the second intermediate in the aqueous cleavage of the Sn-O bond of SnF3-OSi(OH)3 (a cluster model of a silicate of Sn) by HF (3 further explicit waters, etchant at 1 mol/L, a path on which the metal first binds the new group; at this point: with the bond whole and a new group other than water on the metal) was studied in ωB97M-V/SMD//B3LYP-D4, where its Sn-O Wiberg bond order (bond to the leaving group) equals 0.39, its intrinsic atomic orbital charge on the central Sn equals 2.14 e and its intrinsic atomic orbital charge on the leaving O equals -0.91 e.
the third transition state in the aqueous cleavage of the Sn-O bond of Sn(OH)3-OZn(OH)(H2O)2 (a cluster model of an oxide of In, Ga, Zn or Sn, such as IGZO or ITO) by HF with H3O⁺ (3 further explicit waters, etchant at 1 mol/L, its parts already together, a path on which the metal first binds the new group; at this point: Sn-O breaks) was studied in ωB97M-V/SMD//B3LYP-D4, where its Sn-O Wiberg bond order (bond to the leaving group) equals 0.08.